With RPBE//r2SCAN+rVV10, we obtain for the reaction SiCl2(g) + CH3* → CH2(SiHCl2)* (insertion in a surface bond) at a surface C atom at a step's edge on otherwise H-covered 4H-SiC(0001) with bilayer steps (a neighbouring C bears H, 2.62 nm² cell) (remark: not checked against measurements) a barrier height referenced to the adsorbed state of 2.08 eV, a relative energy of the transition state (zero = separated reactants) of 2.17 eV, a reverse activation energy of 2.88 eV and an energetic span δE, max(E_j − E_i) with state j after state i of 2.17 eV.
Calculations on substitutional F on the O site in amorphous In-Zn-O (In:Zn = 1:3) (average over sites) with HSE06 (relaxed in HSE06) (remark: a learned potential made the glass; not checked against measurements; the sites that gave a value needn't be typical) yield an incorporation energy of ½F2 into the O vacancy (initial charge 0, final charge +1, Fermi energy at the CBM, negative if exothermic) of -4.54 eV and an incorporation energy of ½F2 into the O vacancy (initial charge +2, final charge +1, Fermi energy at the CBM, negative if exothermic) of -4.13 eV.
With HSE06 on r2SCAN geometries, we obtain for an In atom (bonded to 6 O; 3.03 Å from the defect) at interstitial H (charge -1; as H on metal; nearest metals In at 1.8 Å, In at 2.1 Å, Ga at 2.9 Å, In at 3.0 Å and Ga at 3.4 Å) in amorphous 2:3:1 indium-gallium-zinc oxide (remark: such values missed their lab check, which had only other elements; a learned potential made the glass; usually not the lowest form at this charge) a QCC C_Q for In-115 of -158 MHz.
With vdW-DF2, we obtain for MeSH adsorbed on bare θ-TaN(0001), ending in Ta (coverage 1.12 per nm², reacted: split into CH3S (on Ta) and H (on Ta), 1 S-H bond opened) (remark: the same calculation in r2SCAN+rVV10 missed its lab check; the surface is metastable, as it has a lower form; other products may be lower) a reactive chemisorption energy, gas-phase reference (negative = exothermic) of -3.57 eV.
Calculations on the reaction RhCp(CO)2* + H* → Rh(CO)2* + CpH* on Rh(111) precovered with 5.1 H per nm² (lateral cell area: 1.57 nm²) with RPBE//rev-vdW-DF2 (remark: the clean surface's value is doubtful; only an estimate, as no saddle converged; the clean surface's cell may differ in width) yield a transition-state energy relative to that on the clean surface, both referenced to the gas phase of 1.87 eV.
With B2GP-PLYP-D3(BJ)//ωB97X-D3(BJ), we obtain for vapor-phase HfCl4(NH3) splitting into neutral HfCl4 and NH3 fragments (remark: not checked against measurements) a bond dissociation energy D_0 of 1.00 eV.
With LDA, we obtain for anatase TiO2 with 3 Ti replaced by Te in a supercell of 8 formula units (disorder modeled by one quasirandom supercell at zero stress) (remark: the same calculation in r2SCAN+rVV10 missed its lab check; the anatase cell is partly reconstructed; these methods wrongly put other TiO2 phases below rutile) an energy with the rutile phase taken as zero of -17.1 meV per formula unit.
With GGA-PBEsol, we obtain for sodium diffusing interstitially in cubic yttrium oxide (space group Ia-3, no. 206) (path: the lowest for long-range travel, charge +1) (remark: not checked against measurements) a migration energy ΔE_m of 1.10 eV.